Simulation summary

1. Cu₂MgSiTe₃S (space group Cm), (001) surface: DFT-r2SCAN surface energy γ 0.32 J/m^2
2. PbIn₂S₄ (space group Pnma), (301) surface: r²SCAN+rVV10 surface energy γ 0.63 J/m^2
3. Sc3SnB (space group Pm-3m), (310) surface: r²SCAN+rVV10 surface energy γ 1.85 J/m^2
4. ordered Cd₀.₂₅Zn₀.₇₅Se (space group I-42m), (110) surface: r²SCAN+rVV10 surface energy γ 0.53 J/m^2
5. Mn₃GeC (space group Pm-3m), (310) surface: DFT-r2SCAN surface energy γ 1.53 J/m^2
6. Ca₇ZnV₈O₁₆ (space group C2/m), (10-1) surface: DFT-r2SCAN surface energy γ 1.63 J/m^2
7. cubic CaF₂, (111) surface: r²SCAN+rVV10 surface energy γ 0.60 J/m^2 [experimental value: surface energy = 0.45 J/m² ((111) face, 298 K)]
8. La₄SiO₂ (space group I4/mmm), (103) surface: DFT-r2SCAN surface energy γ 0.76 J/m^2